Computed values

Task: estimate the r2SCAN+rVV10 result for a top In atom (originally bonded to 3 O and 3 F) carrying 1 Me2amd (the surface has 1 F fewer; Me2amd = N,N'-dimethylacetamidinate) on fluorinated (111) surface of cubic bixbyite In2O3, 3.4 F atoms/nm² (surface unit cell of 1.78 nm²) (remark: a state may be metastable).
Answer: Bader charge of the In atom 1.92 e, total Bader charge of the ligands -0.44 e, outward displacement of the In atom 0.13 Å, length of the In atom's shortest bond to the surface 2.09 Å and number of the In atom's remaining bonds to the surface 5